Computed values

Within LAK, Ni2Si (Fm-3m) is found to have a DOS near EF (about ±0.2 eV) of 0.689 states/eV per atom and an avg. Fermi velocity vF of 4.187 10⁵ m/s.
ZrHfS3Te (P3m1) was studied in rVV10, where its DOS near EF (about ±0.2 eV) equals 0.275 states/eV per atom, its polycrystalline shear modulus in the Voigt-Reuss-Hill approximation equals 18.84 GPa, its E_VRH equals 47.90 GPa, its elastic stiffness c11 equals 104.4 GPa, its elastic stiffness c12 equals 24.06 GPa and its elastic stiffness c13 equals 12.60 GPa.
W4Si3Ge5 (Imm2) was studied in BLYP (remark: doubtful: it includes the strain energy of another functional's geometry), where its E_f equals 0.30 eV per atom.
LiRbI2O6 (Pm) was studied in SevenNet-l3i5 (machine-learned potential), where its E_f equals -0.94 eV per atom.
Within vdW-DF2, O1-NiO2 (P-3m1) (remark: doubtful: it relaxed to a cell whose proportions differ from the given one's by over 8%; without LO-TO splitting) is found to have a maximum zone-center phonon frequency (no LO-TO splitting) of 594 cm^-1.
Within PET-MAD-S 1.6 (machine-learned potential), Zn2Ag2CaBa (P-3m1) is found to have an elastic stiffness c44 of 14.66 GPa, a Hill-averaged Poisson ratio of 0.338, a longitudinal sound speed in the polycrystalline material of 3.239 km s⁻¹, an aggregate shear-wave velocity VS of 1.602 km s⁻¹ and a θD from elastic constants of 182.2 K.
Within r²SCAN, SnW (P6/mmm) (on the lattice of VSn) is found to have a phonon-limited basal-plane resistivity at 300 K of 22.91 μΩ-cm, a phonon-limited resistivity along the c axis at 300 K of 10.58 μΩ-cm, an electron-phonon interaction constant lambda of 0.413 and an electronic MFP λe (T = 300 K) of 7.872 nm.
Within r²SCAN0, Mg2CdHgTe4 (Pm) is found to have a calculated energy gap of 2.34 eV.
Within r²SCAN+D3(BJ)-ATM+SOC, AuRb4I2Cl (P2/m) is found to have a harmonic mean of the directional hole effective masses of 1.289 m_0.
In5B2Sb3As4 (R3m) was studied in GGA-PBEsol, where its E_f equals 0.20 eV per atom.
Al2Mg2S3Te2 (P-3m1) (-0.8% biaxial strain in the (0001) plane) was studied in HSE06+D3, where its wavenumber of the lowest-lying optical phonon at the Brillouin zone centre (negative if imaginary) equals 30.19 cm^-1.
AgPd2V (P4/mmm) was studied in r²SCAN, where its DOS near EF (about ±0.2 eV) equals 0.843 states/eV per atom, its avg. Fermi velocity vF equals 3.943 10⁵ m/s, its direction-averaged Drude plasma frequency equals 5.527 eV, its basal-plane Drude plasma energy ħω_p equals 5.903 eV, its Drude plasma energy ħω_p along the c axis equals 4.685 eV and its direction-averaged resistivity scaling figure of merit (ρ0λ) equals 8.133 10⁻¹⁶ Ω m².
V4MoSc (F-43m) was studied in HSE12 (remark: doubtful: the average over energy may be far from the value at the Fermi level itself, and can even change the other way), where its DOS near EF (about ±0.2 eV) equals 1.386 states/eV per atom.
RbInBr3 (Imm2) was studied in r²SCAN+rVV10, where its calculated energy gap equals 3.03 eV.
Sn2SrCs2Se2S2 (C2/m) was studied in GGA-PBEsol, where its wavenumber of the lowest-lying optical phonon at the Brillouin zone centre (negative if imaginary) equals 24.73 cm^-1.
SnScCu (P63mc) was studied in r²SCAN, where its DOS near EF (about ±0.2 eV) equals 0.168 states/eV per atom.